{"compound": "monoclinic MoO6W", "space_group": "Pm", "system": "nanosheet, 2-layer slab", "method": "rev-vdW-DF2", "cleaving energy [J m⁻²]": 0.32}